{"formula": "trigonal Ta4TiC2N3", "sg": "P3m1, no. 156", "xc": "DFT (PBEsol)", "bulk modulus [GPa]": 317}
{"formula": "orthorhombic TaNi", "sg": "Cmcm, no. 63", "xc": "PET-OMat-S (machine-learned potential)", "bulk modulus [GPa]": 197}
{"formula": "triclinic Y2In2SeS5", "sg": "P1, no. 1", "xc": "DFT (PBEsol)", "bulk modulus [GPa]": 71}
{"formula": "tetragonal In5GaS8", "sg": "I-4, no. 82", "xc": "PET-OMAD-S (machine-learned potential)", "bulk modulus [GPa]": 47}
{"formula": "cubic RuPtGaAl", "sg": "F-43m, no. 216", "xc": "MACE-MPA-0 (machine-learned potential)", "bulk modulus [GPa]": 224}
{"formula": "tetragonal TaAgPtPd", "sg": "I-4m2, no. 119", "xc": "SevenNet-0 (machine-learned potential)", "bulk modulus [GPa]": 236}
{"formula": "cubic RuPdGa2", "sg": "Fm-3m, no. 225", "xc": "hybrid DFT (HSE06)", "bulk modulus [GPa]": 194}
{"formula": "triclinic Re2As3P5", "sg": "P1, no. 1", "xc": "GAM", "bulk modulus [GPa]": 137}
{"formula": "tetragonal BeCdSi2Bi4", "sg": "I-4, no. 82", "xc": "PET-OMat-S (machine-learned potential)", "bulk modulus [GPa]": 41}
{"formula": "tetragonal CaRuAl2", "sg": "P4/mmm, no. 123", "xc": "hybrid DFT (HSE06)", "bulk modulus [GPa]": 92}
{"formula": "trigonal CsPbO6I", "sg": "P312, no. 149", "xc": "PBE0+SOC", "bulk modulus [GPa]": 46}
{"formula": "TiSiC2", "sg": "P63mc", "xc": "DFT (PBEsol)", "bulk modulus [GPa]": 187}
{"formula": "In3PSb2", "sg": "I-4m2", "xc": "DFT (PBEsol)", "bulk modulus [GPa]": 49}
{"formula": "cubic Hf4N", "sg": "Pm-3m, no. 221", "xc": "DFT (PBEsol)", "bulk modulus [GPa]": 160}
{"formula": "LaZnSi", "sg": "P63/mmc", "xc": "hybrid DFT (HSE06)", "bulk modulus [GPa]": 80}
{"formula": "tetragonal Y2AgCu", "sg": "P4/mmm, no. 123", "xc": "DFT (PBEsol)", "bulk modulus [GPa]": 77}
{"formula": "InGaAl2Sb4", "sg": "P-4m2", "xc": "PET-MAD-S 1.6 (machine-learned potential)", "bulk modulus [GPa]": 48}
{"formula": "rhombohedral CaIn2SnO6", "sg": "R3, no. 146", "xc": "DFT (PBEsol)", "bulk modulus [GPa]": 149}
{"formula": "Ca4Sn2SeS7", "sg": "Pm", "xc": "SevenNet-0 (machine-learned potential)", "bulk modulus [GPa]": 45}
{"formula": "cubic MgCaAuAg", "sg": "F-43m, no. 216", "xc": "DFT (PBEsol)", "bulk modulus [GPa]": 62}
{"formula": "cubic SrIn5", "sg": "F-43m, no. 216", "xc": "PET-OMAD-S (machine-learned potential)", "bulk modulus [GPa]": 39}
{"formula": "tetragonal LaNiGe", "sg": "I4_1md, no. 109", "xc": "PET-OMat-S (machine-learned potential)", "bulk modulus [GPa]": 85}
{"formula": "cubic VCr", "sg": "Pm-3m, no. 221", "xc": "DFT (r2SCAN)", "bulk modulus [GPa]": 240}
{"formula": "Pd2AgGa", "sg": "P4/mmm", "xc": "DFT (PBEsol)", "bulk modulus [GPa]": 158}